First-principles data

r2SCAN+rVV10 gives Ge1 I4 Mg1 (space group C2/m) a mean Bader charge (Mg) of 1.68 e, a mean Bader charge (Ge) of 0.75 e and a mean Bader charge (I) of -0.61 e.
DFT-r2SCAN predicts that Mg2 N1 Na2 O9 P3 (space group P2₁3) has a mean Bader charge (Na) of 0.91 e, a mean Bader charge (Mg) of 1.78 e, a mean Bader charge (P) of 3.80 e, a mean Bader charge (O) of -1.62 e and a mean Bader charge (N) of -2.20 e.
DFT-r2SCAN gives Au1 Nb1 Rh1 Ta1 (space group P4mm) a mean Bader charge (Ta) of 0.95 e, a mean Bader charge (Nb) of 0.82 e, a mean Bader charge (Rh) of -0.85 e and a mean Bader charge (Au) of -0.93 e.
r2SCAN+rVV10 predicts that Na1 Sm1 Te2 (space group R3̄m) has a mean Bader charge (Na) of 0.86 e, a mean Bader charge (Sm) of 1.77 e and a mean Bader charge (Te) of -1.31 e.